| compound | case | functional | remark | binding energy Eb of the silicon 2p3/2 level with respect to the vacuum level of the surface without adsorbates (calibrated to one measured line) [eV] | Si 2p3/2 chemical shift referenced to the substrate's own Si 2p3/2 line [eV] | Si 2p3/2 core-level shift excluding final-state screening, relative to the same line of the substrate [eV] | ΔBE_final(Si 2p3/2) vs. substrate peak [eV] |
|---|---|---|---|---|---|---|---|
| silanol-terminated α-quartz SiO2(0001) slab (geminal SiOH: 9.7 nm⁻²) | Si atom (bonded to 2 F, and to O of the surface) of intact adsorbed SiF2, adsorption density 0.70 nm⁻² | r²SCAN ΔSCF on r²SCAN+rVV10 geometries | its lab check passed, but had no case like this | 108.02 | -0.67 | -1.19 | 0.52 |